Compound & Symmetry & System & Functional & Remark & Surface energy per unit area [J/m²] \\
\hline
NbNiTi & Ima2 & (010) slab, thickness t = 6.1 Å & HSE & doubtful: it includes the strain energy of another functional's geometry & 2.4 \\
CsCl-type CsH & Pm-3m & (110) slab, thickness t = 15.8 Å & r²SCAN+D3(BJ) & doubtful: it includes the strain energy of another functional's geometry & 0.3 \\
AlY2 & Pnma & (001) slab, thickness t = 4.7 Å & PET-OMat-S (machine-learned potential) & - & 1.1 \\
Ni3AsS & Pmc21 & (110) surface, 9.5 Å film & PET-OMat-S (machine-learned potential) & - & 0.8 \\
CuFe4Hf5 & P4/mmm & (101) slab, thickness t = 9.1 Å & HISS & doubtful: it includes the strain energy of another functional's geometry & 3.1 \\
LaSc2In3 & P4/mmm & (110) surface, 10.2 Å film & optB88-vdW & doubtful: it includes the strain energy of another functional's geometry & 1.0 \\
Mg2Pt4Pd2B & I4/mmm & (101) surface, 13.9 Å film & GGA-PBEsol & - & 1.8 \\
triclinic CuO4W & - & (100) slab, thickness t = 9.3 Å & r²SCAN & not the ground state & 3.0 \\
Ge3Ti4W & I4/mcm & (101) slab, thickness t = 6.8 Å & GGA-PBEsol & - & 2.1 \\
Sc3Te4 & C2/m & (110) slab, thickness t = 11.6 Å & SOGGA & doubtful: it includes the strain energy of another functional's geometry & 0.7 \\
IrYZn & Cmcm & (100) slab, thickness t = 6.2 Å & LDA & doubtful: it includes the strain energy of another functional's geometry & 1.9 \\
BiTe3Y4 & I4/mmm & (100) slab, thickness t = 9.2 Å & HSE & doubtful: it includes the strain energy of another functional's geometry & 0.4 \\